DFT (PBEsol) gives tetragonal Mg2SrBaSi2 (P4mm) (-2.4% uniaxial strain along [100]) a volume of 26.0 Å³/atom.
EAM (force field) predicts that tetragonal Cu2NiFe (I-4m2) has a volume of 11.7 Å³/atom.
DFT (PBEsol) predicts that orthorhombic Mg6S5Se (C222) has a volume of 23.1 Å³/atom.
r2SCAN meta-GGA predicts that monoclinic BiInS2 (C2/m) has a volume of 26.0 Å³/atom.
r2SCAN meta-GGA gives trigonal MgCd5S3Se3 (P3m1) a volume of 26.7 Å³/atom.
MACE-MPA-0 (machine-learned potential) gives inverse Heusler CoFe2Si (F-43m) a volume of 11.1 Å³/atom.
BEEF-vdW predicts that KBiCl6 (R-3m) has a volume of 35.8 Å³/atom.
HSE06 hybrid DFT gives monoclinic Cu21Ir2Ni (P2/m) a volume of 12.1 Å³/atom.
r2SCAN+D3(BJ) predicts that trigonal Sn3TaS2Se6 (P3m1) (at 4.5 GPa) has a volume of 22.1 Å³/atom.
r2SCAN meta-GGA gives rhombohedral InAgSeTe (R3m) (+2.4% biaxial strain in the (0001) plane) a volume of 32.1 Å³/atom.
DFT (PBEsol) gives orthorhombic Ti4SrBa5O14 (Amm2) (at 4.5 GPa) a volume of 13.4 Å³/atom.
DFT (PBEsol) gives tetragonal HgGdAsO (P4/nmm) a volume of 18.8 Å³/atom.